Compound  Symmetry  System  Method  E_vac − E_CBM [eV]
(11-20)-oriented InAl4P3Sb2 surface  No. 160  8.2 Å film  SOGGA  4.18